formula	system	method	mean bond length from Zr to the ligand's carboxyl O [Å]	mean bond length from Zr to water [Å]	number of hydrogen bonds donated to the outer waters	number of hydrogen bonds accepted from the outer waters
aqueous species Zr(C2H3O2)2(H2O)4²⁺	dodecahedral, singlet, ligand bound by 4 carboxyl O; ligand, in any protonation state: acetate	B3LYP-D4/C-PCM with 12 explicit outer waters	2.258	2.191	8	2